According to DFT (r2SCAN), NiPt2Cu (P4/mmm, no. 123) has a net spin moment of 0.34 Bohr magnetons per atom. According to r2SCAN+U, BaCeO2I (Cmcm, no. 63) has a net spin moment of 0.00 Bohr magnetons per atom. At the DFT (r2SCAN) level, Rb4LiAg3F12 (Im-3m, no. 229) shows a net spin moment of 0.00 Bohr magnetons per atom. According to r2SCAN+rVV10, VTe3 (Cmcm, no. 63) has a net spin moment of 0.00 Bohr magnetons per atom. At the DFT (r2SCAN) level, Ni7Pd3 (C2/m, no. 12) shows a net spin moment of 0.67 Bohr magnetons per atom. According to DFT (r2SCAN), V2NiGa (P4/mmm, no. 123) has a net spin moment of 0.00 Bohr magnetons per atom. At the DFT (r2SCAN) level, V2FePd6 (Fmmm, no. 69) shows a net spin moment of 0.00 Bohr magnetons per atom. According to DFT (r2SCAN), Zr6FeZn (C2/m, no. 12) has a net spin moment of 0.00 Bohr magnetons per atom. At the DFT (r2SCAN) level, SrTiRuO6 (P2, no. 3) shows a net spin moment of 0.22 Bohr magnetons per atom. According to r2SCAN+rVV10, Rb3AcNp2S6 (C2/m, no. 12) has a net spin moment of 0.67 Bohr magnetons per atom. At the r2SCAN+U level, Cs2UF6 (P-3m1, no. 164) shows a net spin moment of 0.22 Bohr magnetons per atom. At the DFT (r2SCAN) level, Ba3SrRu2O9 (C2/c) shows a net spin moment of 0.00 Bohr magnetons per atom. At the r2SCAN+rVV10 level, PuHgInSb (Pmmm, no. 47) shows a net spin moment of 0.00 Bohr magnetons per atom. At the DFT (r2SCAN) level, Ag7InF12 (R-3, no. 148) shows a net spin moment of 0.10 Bohr magnetons per atom. At the r2SCAN+U+rVV10 level, TlAgMnCl5 (P-1, no. 2) shows a net spin moment of 0.00 Bohr magnetons per atom. According to DFT (r2SCAN), NiMn3Cr8S16 (R3m, no. 160) has a net spin moment of 0.96 Bohr magnetons per atom. According to DFT (r2SCAN), V5Mo4Al (P4/mmm) has a net spin moment of 0.00 Bohr magnetons per atom. According to r2SCAN+U, Fe4O3F5 (Pc, no. 7) has a net spin moment of 0.00 Bohr magnetons per atom. According to DFT (r2SCAN), Y6AgAl (I4/mmm) has a net spin moment of 0.00 Bohr magnetons per atom. At the r2SCAN+U level, Bi6FeTi4O18 (Fmm2, no. 42) shows a net spin moment of 0.00 Bohr magnetons per atom. At the DFT (r2SCAN) level, TaMnPt6 (P4/mmm, no. 123) shows a net spin moment of 0.00 Bohr magnetons per atom. At the DFT (r2SCAN) level, TaVIr2 (P4/mmm, no. 123) shows a net spin moment of 0.00 Bohr magnetons per atom. At the DFT (r2SCAN) level, Zr2CoAs (Amm2) shows a net spin moment of 0.00 Bohr magnetons per atom. At the r2SCAN+U level, CsSrTiF6 (Imma, no. 74) shows a net spin moment of 0.11 Bohr magnetons per atom. According to DFT (r2SCAN), Fe5NiPt6 (Cmmm, no. 65) has a net spin moment of 1.64 Bohr magnetons per atom. At the r2SCAN+rVV10 level, MnPdSb6 (C2/m) shows a net spin moment of 0.00 Bohr magnetons per atom. At the r2SCAN+U+rVV10 level, Mo2NCl7 (P-1, no. 2) shows a net spin moment of 0.20 Bohr magnetons per atom. At the DFT (r2SCAN) level, Cr3C2 (R-3c, no. 167) shows a net spin moment of 0.00 Bohr magnetons per atom. According to DFT (r2SCAN), MnPt2Cu6 (C2/m, no. 12) has a net spin moment of 0.00 Bohr magnetons per atom. At the DFT (r2SCAN) level, CaV2Ga4 (I4/mmm, no. 139) shows a net spin moment of 0.00 Bohr magnetons per atom. According to r2SCAN+U, ZnMnTeO6 (P-31c, no. 163) has a net spin moment of 0.00 Bohr magnetons per atom. At the r2SCAN+U level, Cs3Cd2PuBr9 (P-3m1) shows a net spin moment of 0.00 Bohr magnetons per atom.